| crystal | symmetry | case | theory | remark | result |
|---|---|---|---|---|---|
| AlTi4W5 | P4/mmm | - | r²SCAN | - | density of states within about 0.2 eV of the Fermi level 1.139 states/eV per atom; elastic constant C12 165.2 GPa; elastic constant C44 40.22 GPa |
| Y4AgAuZn2 | Pmm2 | - | vdW-DF-C09 | - | density of states within about 0.2 eV of the Fermi level 0.748 states/eV per atom |
| Sc2FeRu3C2P2 | Cm | - | vdW-DF2 | - | density of states within about 0.2 eV of the Fermi level 0.415 states/eV per atom |
| Zr4B3C | Pm-3m | - | GGA-PBEsol | - | density of states within about 0.2 eV of the Fermi level 0.476 states/eV per atom; shear modulus (Hill average) 107.8 GPa; Young's modulus (Hill average) 270.6 GPa; elastic constant C11 405.5 GPa; elastic constant C12 73.20 GPa; elastic constant C44 80.16 GPa |
| NbSn | P2_13 | - | r²SCAN | - | density of states within about 0.2 eV of the Fermi level 0.429 states/eV per atom; energy relative to the I4/mmm structure -53.24 meV/atom |
| 1T-niobium disulphide | - | at 0.5 GPa | rev-vdW-DF2 | - | density of states within about 0.2 eV of the Fermi level 0.587 states/eV per atom; mean Fermi velocity 4.519 10⁵ m/s |
| Mn4CuAgGa2 | Pm | - | HSE | doubtful: the run may have ended in a false, metastable or unconverged electronic or spin state | density of states within about 0.2 eV of the Fermi level 0.380 states/eV per atom |
| BaNiPb3 | I4mm | - | TPSS | - | density of states within about 0.2 eV of the Fermi level 0.394 states/eV per atom |
| Hf6PtAl2 | P-62m | +1.6% uniaxial strain along [1-100], other dimensions held | MVS | - | density of states within about 0.2 eV of the Fermi level 0.604 states/eV per atom |
| Li2AgSb | Amm2 | on the lattice of In2AgSb | GGA-PBEsol | - | density of states within about 0.2 eV of the Fermi level 0.330 states/eV per atom; mean Fermi velocity 4.494 10⁵ m/s |
| NiCu4Al2 | R-3m | - | HSEsol | - | density of states within about 0.2 eV of the Fermi level 0.244 states/eV per atom |
| Ca2Ni3CuSiGe | P3m1 | - | HSE | - | density of states within about 0.2 eV of the Fermi level 0.425 states/eV per atom |